Calculated properties

With r²SCAN+rVV10, we obtain for a Ba<sub>2</sub>P<sub>7</sub>Cl(001) slab (space group P2<sub>1</sub>/m, No. 11) (terminated by P over P and Ba) an outer atoms move out from slab middle (P) of 0.05 Å.
With DD-RSH-CAM, we obtain for Cr<sub>i</sub> in 4H-carborundum an emission width at 300 K (electron capture at charge +2) of 0.46 eV.
Calculations on the (0001) surface of Ti8Al4CN3 (space group P-3m1) (ending in Al over Ti, N, Ti, Al, Ti, N, Ti, Al and Ti) with r2SCAN yield a work function of 4.00 eV.
Calculations on the (60-1) surface of SrAs2O4 (space group C2) (ending in As (out of SrAsO) over O, AsO, O, SrAsO, O, AsO, O, SrO (out of SrAsO) and SrAsO, from the bulk band edges) with HSE06 yield an ionization energy of 6.75 eV.
Calculations on Tm<sub>Zn</sub> in MgZnO<sub>2</sub> (space group Pmc2<sub>1</sub>, No. 26) with r²SCAN with HSE06 band edges (remark: 4f levels left out) yield a transition level above valence band (+1/0) of 3.77 eV and a transition level below conduction band (+1/0) of 0.08 eV.
Calculations on a SrMnSb<sub>2</sub>(001) slab (space group P4/nmm, No. 129) (terminated by Sr over Sb and, on the other side, terminated by 2 Sb over Sr) with r²SCAN+rVV10 yield a mean surface energy of 1.14 J/m² and a mean tensile surface stress averaged over directions of 1.0 N/m.
With HSE06, we obtain for Mg on Ti's site next to Nb on Ti's site in rutile TiO2 (space group P42/mnm) (remark: sensitive to the host's soft mode; the host may rearrange around Mg_Ti–Nb_Ti(+1)) a binding energy (positive if they attract) (Fermi level at the host's own trapped hole's level) of 0.10 eV.
With r2SCAN, we obtain for a self-trapped hole polaron in 1:2 ordered perovskite barium magnesium tantalum oxide a trapping energy of 0.50 eV, a level above valence band of 1.68 eV, a distortion energy of 1.18 eV and a hopping barrier of 0.16 eV.
With DD-RSH-CAM, we obtain for Si<sub>N</sub> in β-trisilicon tetranitride (2c site (1/3, 2/3, 0.25)) (remark: further charges may be stable) a transition level above valence band (+3/+2) of 0.84 eV, a transition level below conduction band (+3/+2) of 6.08 eV, a transition level above valence band (+2/+1) of 0.87 eV, a transition level below conduction band (+2/+1) of 6.05 eV, a transition level above valence band (+1/0) of 4.38 eV and a transition level below conduction band (+1/0) of 2.54 eV.
Calculations on H<sub>i</sub> in Cd<sub>2</sub>GeSiAs<sub>4</sub> (space group I-4, No. 82) with r²SCAN+rVV10 with HSE06 band edges yield a transition level above valence band (+1/-1) of 0.70 eV and a transition level below conduction band (+1/-1) of 0.31 eV.
Calculations on the (101) surface of SrNiGe3 (space group I4mm) (ending in Sr over Ge and Ni and, on the other side, ending in Ge over Ge and Ni) with r2SCAN yield a mean surface energy of 0.99 J/m² and a mean tensile surface stress averaged over directions of 1.5 N/m.
Calculations on an AgNiF<sub>3</sub>(130) slab (space group Cmcm, No. 63) (terminated by Ag over F) with r²SCAN+U yield a surface energy of 0.57 J/m2.
Calculations on Va<sub>Ga</sub> in monoclinic gallia (4i site at (0.09, 0, 0.29), under the growth conditions most favorable for the defect) with r²SCAN with HSE06 band edges (remark: further charges may be stable) yield a formation energy with Fermi level in mid gap of 5.36 eV.
With r2SCAN, we obtain for the (100) surface of CdP2 (space group Pna21) (ending in Cd over P) an outer atoms move out from slab middle (Cd) of -0.42 Å.
Calculations on a random solid solution of Cu<sub>x</sub>Ag<sub>1−x</sub>GaS<sub>2</sub> (x = 0.75) (space group I-42d, No. 122) with r2SCAN yield a formation energy of -0.68 eV/atom.
Calculations on Li<sub>Cd</sub> in HgCd<sub>2</sub>S<sub>3</sub> (space group Cmc2<sub>1</sub>, No. 36) with HSE06 yield a transition level above valence band (+1/-1) of 0.36 eV and a transition level below conduction band (+1/-1) of 1.25 eV.